LaZr2Ir2 (I4/mmm), neutral La-on-Zr antisite, 25-atom cell
functional: r2SCAN-L
density of states within about 0.4 eV of the Fermi level: 0.785 states/eV per atom

hexagonal Ni₃Ru₇ (#187), cobalt replacing ruthenium (site 2 of 4), doped with 14.3% cobalt
functional: HSE06
remark: doubtful: the cell isn't fully relaxed
density of states within about 0.4 eV of the Fermi level: 0.578 states/eV per atom
spin polarisation near the Fermi level: -13.25 %
net spin moment of the cell: 6.382 μB
largest spin moment on one atom: 2.225 μB

orthorhombic Co₂Ga₃Sc (#63)
functional: r2SCAN
density of states within about 0.4 eV of the Fermi level: 0.521 states/eV per atom
shear modulus (Hill average): 55.86 GPa
Young's modulus (Hill average): 146.6 GPa
Poisson's ratio (Hill average): 0.312
longitudinal speed of sound in a polycrystal: 5.370 km/s
transverse speed of sound in a polycrystal: 2.808 km/s

cubic GaTi₃ (#223), neutral antisite gallium on the titanium sublattice, cell size N_atoms = 32
functional: r2SCAN+SOC
density of states within about 0.4 eV of the Fermi level: 1.173 states/eV per atom

TaPtS2Se2 (P3m1), neutral Pt-on-Ta antisite, 24-atom cell
functional: HSE06
density of states within about 0.4 eV of the Fermi level: 0.239 states/eV per atom

Sr7Pd2Ag2 (Imm2)
functional: HSE06
density of states within about 0.4 eV of the Fermi level: 0.507 states/eV per atom

hexagonal BiLaPt (#186), neutral missing platinum atom, cell size N_atoms = 54
functional: BLYP
remark: doubtful
density of states within about 0.4 eV of the Fermi level: 0.358 states/eV per atom

orthorhombic AgHf₂Ta (#40)
functional: PBEsol
density of states within about 0.4 eV of the Fermi level: 0.756 states/eV per atom
energy of mixing from Ta3Ag and Hf3Ag in the Pm-3n structure: -17.68 meV/atom

infinite-layer CuO₂Sr (#123), selenium replacing copper, 1 out of 8
functional: HSE06
density of states within about 0.4 eV of the Fermi level: 0.170 states/eV per atom

orthorhombic CoIr₂W (#38), neutral antisite tungsten on the iridium sublattice (site 3 of 3), cell size N_atoms = 32
functional: PBEsol
density of states within about 0.4 eV of the Fermi level: 0.710 states/eV per atom
spin polarisation near the Fermi level: 0.35 %
largest spin moment on one atom: 0.499 μB

orthorhombic AgAu₄Ga₃Sr₂ (#21), tin replacing gallium (4-fold site), 1 out of 9
functional: HSE06
density of states within about 0.4 eV of the Fermi level: 0.362 states/eV per atom

monoclinic TeTl (#15), lead replacing thallium, 1 out of 16
functional: HSE06
remark: doubtful
density of states within about 0.4 eV of the Fermi level: 0.130 states/eV per atom

hexagonal AlSn₃Zr₅ (#193), neutral tin self-interstitial, cell size N_atoms = 36
functional: HISS
density of states within about 0.4 eV of the Fermi level: 0.434 states/eV per atom

trigonal Pt₃Se₆TaTe₂ (#156), gallium replacing platinum (site 1 of 3), 1 out of 9
functional: HSE06+D3(BJ)
density of states within about 0.4 eV of the Fermi level: 0.248 states/eV per atom

KTlTe5 (Cm)
functional: r2SCAN
density of states within about 0.4 eV of the Fermi level: 0.143 states/eV per atom

C15 TiCo2 (Fd-3m)
functional: LDA
density of states within about 0.4 eV of the Fermi level: 1.399 states/eV per atom